Q: What does MACE-MPA-0 (machine-learned potential) give for ordered Zr0.25Hf0.25Ti0.5O2 [#3]?
A: The energy of mixing ΔE_mix (reference states: ZrTi3O8 and ZrHf3O8, both in space group C222) is 2.770 meV per atom.